- diamond cubic Si in Fd-3m, Bi on Si's site next to a vacancy of Si, net spin 2 μB at charge +1 and 1 μB at charge 0: HISS + one-dimensional multiphonon theory with HSE06 coupling (remark: the spin is unsure; may be a broken-symmetry spin state; from an extrapolated curve; such values missed their lab check badly, and real capture can be far faster) direct multiphonon-emission cross section for valence-band hole capture at room temperature, q = 0 1.4e-15 cm²
- 4H-silicon carbide in No. 186, Pd_Si center, at a hexagonal (h) Si lattice site, total spin moment 3 μB in the -1 charge state and 2 μB in the -2 charge state: HSE06 + one-dimensional multiphonon theory (remark: from an extrapolated curve; such values missed their lab check badly, and real capture can be far faster) electron trapping cross-section at room temperature, direct multiphonon mechanism, trap charge -1 before capture 9.8e-18 cm², electron trapping cross-section at 150 K, direct multiphonon mechanism, trap charge -1 before capture 2.4e-18 cm², electron trapping cross-section at 450 K, direct multiphonon mechanism, trap charge -1 before capture 2.1e-17 cm², electron capture coefficient Cn at room temperature by direct multiphonon capture, initial charge state -1 1.9e-10 cm³/s, apparent activation energy for thermally activated electron capture, from σn(T) near 300 K, capture at charge -1 0.05 eV
- IGZO in No. 10, Ag_Ga center, ordered cations, spin moment of 1 μB in the -1 charge state and 0 μB in the -2 charge state: DD-r2SCAN + one-dimensional multiphonon theory with HSE06 coupling (remark: other routes probably dominate; depends on where the coupling is taken; such values missed their lab check badly, and real capture can be far faster) direct multiphonon-emission cross section for valence-band hole capture at room temperature, q = -2 7e-23 cm²
- wurtzite aluminum nitride, Si_N center, N↑ − N↓ equivalent to 1 μB at q = +4 and 2 μB at q = +3: HSE06 + one-dimensional multiphonon theory (remark: it has rearranged away from the named sites; one charge is never the lowest (negative U); an unsure charge correction; one vibration describes it poorly; the repulsion is overstated; such values missed their lab check badly, and real capture can be far faster) direct multiphonon-emission cross section for valence-band hole capture at room temperature, q = +3 4.1e-22 cm², direct multiphonon-emission cross section for valence-band hole capture at 150 K, q = +3 2.6e-24 cm², direct multiphonon-emission cross section for valence-band hole capture at 450 K, q = +3 4.2e-21 cm², nonradiative hole capture coefficient at room temperature, direct multiphonon emission, for a centre initially in charge state +3 3.8e-15 cm³/s, thermal activation energy of σp near 300 K, hole capture by the defect in charge state +3 0.16 eV
- corundum (alumina), Rh_Al center, N↑ − N↓ equivalent to 1 μB at q = -3 and 0 μB at q = -4: HISS + one-dimensional multiphonon theory with HSE06 coupling (remark: one charge is never the lowest (negative U); an unsure charge correction; the repulsion is overstated; depends on where the coupling is taken; such values missed their lab check badly, and real capture can be far faster) electron trapping cross-section at room temperature, direct multiphonon mechanism, trap charge -3 before capture 1.5e-21 cm²
- alpha-quartz silica, V_O–S_O pair, overall spin moment 1 μB when the defect charge is +1, 0 μB when it is 0, metastable arrangement when it is +1: HISS + one-dimensional multiphonon theory with HSE06 coupling (remark: one charge is never the lowest (negative U); from an extrapolated curve; depends on where the coupling is taken; such values missed their lab check badly, and real capture can be far faster) direct multiphonon-emission cross section for valence-band hole capture at room temperature, q = 0 1.4e-17 cm²
- bixbyite indium oxide, Cu_In center, In site surrounded by 6 O atoms averaging 2.19 Å away, m_tot(q = 0) = 2 μB, m_tot(q = -1) = 1 μB, q = 0 not in its ground-state configuration: DD-r2SCAN + one-dimensional multiphonon theory with HSE06 coupling (remark: the host also self-traps holes; from an extrapolated curve; other routes probably dominate; near or past the s-wave limit, so it only shows fast capture; such values missed their lab check badly, and real capture can be far faster) direct multiphonon-emission cross section for valence-band hole capture at room temperature, q = -1 9.4e-17 cm²
- monoclinic hafnium oxide in No. 14, Na_Hf center, N↑ − N↓ equivalent to 2 μB at q = +1 and 1 μB at q = 0: DD-r2SCAN + one-dimensional multiphonon theory with HSE06 coupling (remark: the same atoms are lower as another defect; one vibration describes it poorly; the host also self-traps holes; from an extrapolated curve; near or past the s-wave limit, so it only shows fast capture; such values missed their lab check badly, and real capture can be far faster) direct multiphonon-emission cross section for valence-band hole capture at room temperature, q = 0 3.6e-14 cm²
- monoclinic gallium oxide, C_i center, overall spin moment 1 μB when the defect charge is +1, 0 μB when it is 0, metastable arrangement when it is +1: HSE06 + one-dimensional multiphonon theory (remark: one charge is never the lowest (negative U); the host also self-traps holes; such values missed their lab check badly, and real capture can be far faster) direct multiphonon-emission cross section for valence-band hole capture at room temperature, q = 0 2e-21 cm², direct multiphonon-emission cross section for valence-band hole capture at 150 K, q = 0 4.2e-22 cm², direct multiphonon-emission cross section for valence-band hole capture at 450 K, q = 0 1.3e-20 cm², nonradiative hole capture coefficient at room temperature, direct multiphonon emission, for a centre initially in charge state 0 1.2e-14 cm³/s, thermal activation energy of σp near 300 K, hole capture by the defect in charge state 0 0.10 eV
- β-silicon nitride in No. 176, Si_i center, overall spin moment 1 μB when the defect charge is -3, 0 μB when it is -4, metastable arrangement when it is -3: HSE06 + one-dimensional multiphonon theory (remark: an unsure charge correction; the repulsion is overstated; such values missed their lab check badly, and real capture can be far faster) electron trapping cross-section at room temperature, direct multiphonon mechanism, trap charge -3 before capture 8.3e-23 cm², electron trapping cross-section at 450 K, direct multiphonon mechanism, trap charge -3 before capture 7.1e-22 cm², electron capture coefficient Cn at room temperature by direct multiphonon capture, initial charge state -3 1.1e-15 cm³/s, apparent activation energy for thermally activated electron capture, from σn(T) near 300 K, capture at charge -3 0.15 eV
- monoclinic ZrO2 in P21/c, Cr on Zr's site, net spin 2 μB at charge 0 and 3 μB at charge -1: HISS + one-dimensional multiphonon theory with HSE06 coupling (remark: the host also self-traps holes; near or past the s-wave limit, so it only shows fast capture; depends on where the coupling is taken; such values missed their lab check badly, and real capture can be far faster) direct multiphonon-emission cross section for valence-band hole capture at room temperature, q = -1 1e-14 cm²
- α-gallium nitride, N_Ga center, overall spin moment 0 μB when the defect charge is 0, 1 μB when it is -1, metastable arrangement when it is 0: DD-r2SCAN + one-dimensional multiphonon theory with HSE06 coupling (remark: such values missed their lab check badly, and real capture can be far faster) electron trapping cross-section at room temperature, direct multiphonon mechanism, trap charge 0 before capture 1.9e-17 cm²
- zinc-blende Si0.5Ge0.5 in No. 216, V_Si center, ordered-alloy cell, N↑ − N↓ equivalent to 3 μB with defect charge -1 and 2 μB with defect charge -2: HSE06 + one-dimensional multiphonon theory (remark: the spin is unsure; such values missed their lab check badly, and real capture can be far faster) electron trapping cross-section at room temperature, direct multiphonon mechanism, trap charge -1 before capture 3.3e-17 cm², electron trapping cross-section at 150 K, direct multiphonon mechanism, trap charge -1 before capture 2e-18 cm², electron trapping cross-section at 450 K, direct multiphonon mechanism, trap charge -1 before capture 1.2e-16 cm², electron capture coefficient Cn at room temperature by direct multiphonon capture, initial charge state -1 6.7e-10 cm³/s, apparent activation energy for thermally activated electron capture, from σn(T) near 300 K, capture at charge -1 0.09 eV
- Si2N2O in Cmc21, vacancy of N, net spin 0 μB at charge +1 and 1 μB at charge 0: r2SCAN + one-dimensional multiphonon theory with HSE06 coupling (remark: the same atoms are lower as another defect; depends on where the coupling is taken; such values missed their lab check badly, and real capture can be far faster) direct multiphonon-emission cross section for valence-band hole capture at room temperature, q = 0 2.1e-18 cm²
- rutile GeO2 in P42/mnm, Ti on Ge's site, net spin 0 μB at charge 0 and 1 μB at charge -1: DD-r2SCAN + one-dimensional multiphonon theory with HSE06 coupling (remark: such values missed their lab check badly, and real capture can be far faster) electron trapping cross-section at room temperature, direct multiphonon mechanism, trap charge 0 before capture 2e-16 cm²
- CuAu-I ordered In0.5Ga0.5As, In_As center, N↑ − N↓ equivalent to 1 μB at q = +1 and 0 μB at q = 0: r2SCAN + one-dimensional multiphonon theory with HSE06 coupling (remark: such values missed their lab check badly, and real capture can be far faster) direct multiphonon-emission cross section for valence-band hole capture at room temperature, q = 0 7.8e-15 cm²